DFT results

compound & symmetry & system & theory & remark & result \\
\hline
Pb4AsI5 (100) & C2/m & 9.6 Å thick layer & DFT-LDA & - & surface energy 0.13 J/m² \\
Nb3Ti3GeSi2 & P-62m & - & r2SCAN meta-GGA & - & density of states within about 0.2 eV of the Fermi level 0.748 states/eV per atom \\
La5GeSi2 & Fmmm & V_La^0 (14-fold site), relative to the pure elements, supercell of 32 atoms & DFT (PBEsol) & - & formation energy 1.19 eV \\
Ru2Co3Ni intermetallic & P3m1 & (11-20) facet, 5.2 Å thick layer & DFT (PBEsol) & - & mean distance to the nearest neighbour 2.382 Å; distance between the film's outermost nuclei 3.865 Å; shortest distance between two atoms 2.305 Å \\
GaInAsSb (11-20) & P3m1 & 6.5 Å thick layer & HSE06 hybrid DFT & - & ionization potential 5.41 eV \\
cesium rubidium bromide CsRb4Br5 & I4/mmm & - & PET-OMAD-S (machine-learned potential) & - & formation energy -1.85 eV per atom \\
manganese iridium cobalt silicide MnIrCoSi & Imm2 & - & DFT (PBEsol) & - & lattice constant a 4.092 Å; lattice constant b 4.095 Å; lattice constant c 5.796 Å; density 11.43 g/cm³; mean distance to the nearest neighbour 2.507 Å; mean distance from Si to its 8 nearest neighbours 2.508 Å \\
TaNb6MoC4 & P3m1 & neutral Mo vacancy, 48-atom cell & r2SCAN meta-GGA & - & density of states within about 0.4 eV of the Fermi level 0.429 states/eV per atom \\
manganese cobalt silicide MnCoSi2 & C2/m & - & r²SCAN+rVV10 & - & density of states within about 0.4 eV of the Fermi level 0.269 states/eV per atom \\
cesium iodide CsI4 & P21/c & (001) facet, 15.3 Å thick layer & PET-MAD-S 1.6 (machine-learned potential) & - & surface energy 0.09 J/m² \\
Co4N & Pm-3m & Ir substituting for Co (12-fold site), 1 in 32 & DFT (PBEsol) & - & substitution energy 0.36 eV \\
zirconium arsenide Zr3As2 & - & (001) surface slab, t ≈ 10 Å, outermost Zr atoms replaced with Ta & HSEsol & - & work function 4.20 eV \\
Zr6Hf2AsP7 & Fmm2 & pair in the close arrangement & optB88-vdW & doubtful: it includes the strain energy of another functional's geometry & interaction energy of the pair (negative for attraction) -0.023 eV \\
Ag4Al3 intermetallic & Immm & (100) facet, 6.1 Å thick layer & HSE06 hybrid DFT & doubtful: it includes the strain energy of another functional's geometry & surface energy 1.00 J/m² \\
FePt2Ni intermetallic & I-4m2 & (100) facet, 9.3 Å thick layer & HISS & - & net magnetic moment 1.27 μB per atom \\
Sn2PtS4Se2 & Cm & sheet, 2 layers & HISS & doubtful & mean electron effective mass 1.04 electron masses \\